* Ge_Ti defect 0.4 Å beneath the Si/Ti-terminated (210) surface of TiSi, b < c < a setting: r2SCAN+rVV10 on rescaled rev-vdW-DF2 geometries (remark: the same calculation in rev-vdW-DF2 missed its lab check on pure metals) reaction energy ΔE for host + Ge(s) → Ge-substituted host + Ti(s) 2.33 eV, solute segregation energy (zero at the corresponding site 5.1 Å deep, negative where this site is more stable) -2.22 eV
* Br-for-Ti substitution at one site 2.2 Å below the TiN(100) surface: BEEF-vdW on rescaled rev-vdW-DF2 geometries (remark: the same calculation in rev-vdW-DF2 missed its lab check on pure metals; metastable, as a structure with a displaced host atom lies over 1 eV lower) substitution energy ΔE_sub (Br source: HBr gas minus 0.5 H₂, Ti sink: solid Ti) 10.54 eV, solute segregation energy (zero at the corresponding site 4.2 Å deep, negative where this site is more stable) 0.81 eV
* As substituted for one Ta atom 3.3 Å beneath the N-terminated (101̄1) surface of ε-TaN: r2SCAN+rVV10 on rescaled rev-vdW-DF2 geometries (remark: the same calculation in rev-vdW-DF2 missed its lab check on pure metals) E_form(As_Ta) with respect to AsH₃(g) − 3/2 H₂(g) and solid Ta 4.15 eV
* Sb_Si in C54-TiSi₂(131) (Si/Ti termination, site depth 4.6 Å), indices refer to a cell with a < b < c: BEEF-vdW on rescaled rev-vdW-DF2 geometries (remark: the same calculation in rev-vdW-DF2 missed its lab check on pure metals) E_form(Sb_Si) with respect to SbH₃(g) − 3/2 H₂(g) and solid Si -0.13 eV